Ta6InSn (Pm-3); Meep, on r²SCAN; photomask dense-line image contrast: 94.4 %; reticle-induced offset in best focus between two pitches: 6.4 nm
Ta5AlSb2 (I4/mcm); Meep, on r²SCAN+rVV10; photomask dense-line image contrast: 97.1 %; reticle-induced offset in best focus between two pitches: 5.7 nm
Ca₂Re₈BeB₇ (Cm, monoclinic); Meep, on r²SCAN; photomask dense-line image contrast: 95.6 %; reticle-induced offset in best focus between two pitches: 5.9 nm
ReOsAl (I4mm, tetragonal); Meep, on r²SCAN; photomask dense-line image contrast: 93.3 %; reticle-induced offset in best focus between two pitches: 8.6 nm